KVBr6 [Pa-3] was studied in r²SCAN+rVV10, where its lowest optical vibration equals -46 cm⁻¹ and its highest vibration at Γ, with the longitudinal shift equals 283 cm⁻¹.